DFT results

With r²SCAN molecular dynamics, we obtain for one impact of a neutral 25 eV Ne atom on bare α-quartz SiO2(0001), siloxane-reconstructed (incident along the normal, aimed at a point 0.1 Å from the highest Si atom, on a line that passes 1.57 Å from O at the top and 1.51 Å from O 0.1 Å below the top, slab at 0 K, depths below the host's highest atom, negative above it) (remark: one trajectory, not a mean) a gain in potential energy (at 0.8 fs) of 0.00 eV, a gain in potential energy (at 5 fs) of 0.13 eV, a gain in potential energy (at 9.3 fs) of 1.57 eV, a gain in potential energy (at 14.5 fs) of 11.55 eV, a gain in potential energy (at 17.5 fs) of 18.28 eV and a gain in potential energy (at 27 fs) of 8.67 eV. Calculations on the recoil ejection of SiH2F from the surface of Si(111) with an on-top H monolayer (one per top Si) plus an additional 3.5 HF per nm² (COM kick to SiH2F along the outward normal, E_recoil = 4.737 eV, 1 Si-Si bond to slab, group's Si at depth 0.64 Å from topmost atom, A_cell = 1.15 nm², T = 0 K, one run) with r²SCAN molecular dynamics yield a gain in potential energy (at 13.3 fs) of 0.73 eV, a gain in potential energy (at 26.8 fs) of 1.51 eV, a gain in potential energy (at 41.8 fs) of 2.08 eV, a gain in potential energy (at 61.3 fs) of 2.72 eV, a gain in potential energy (at 91.3 fs) of 3.71 eV and a gain in potential energy (at 139.3 fs) of 4.06 eV.